SnGeSSe$_{3}$, freestanding sheet by r2SCAN meta-GGA (remark: doubtful) → IP 6.07 eV
Ga$_{3}$As$_{2}$Sb(11$\bar{2}$0) surface (#156), d$_{slab}$ = 8.2 Å by DFT (PBE) → IP 4.75 eV
Hg$_{2}$SeTe(11$\bar{2}$0) surface (#156), d$_{slab}$ = 6.6 Å by DFT-LDA → IP 5.48 eV
wurtzite LiCl(11$\bar{2}$0) surface, d$_{slab}$ = 7.9 Å by r2SCAN+D4 → IP 7.96 eV
chalcopyrite AlAgSe$_{2}$(110) surface, d$_{slab}$ = 8.4 Å by DFT-LDA → IP 5.82 eV
zinc-blende InSb (F-43m), (110) surface, 14.1 Å film by DFT-LDA → IP 4.73 eV; vs experiment: ionisation energy 4.77 eV (single crystal, (110) face, 300 K, p-type, 5e14 cm-3, photoelectric emission)
Hf$_{2}$MgO$_{5}$(001) surface (#63), d$_{slab}$ = 10.4 Å by rSCAN → IP 5.71 eV
Bi$_{2}$Sb$_{2}$SeTe$_{5}$, freestanding sheet by DFT (PBE) → IP 5.15 eV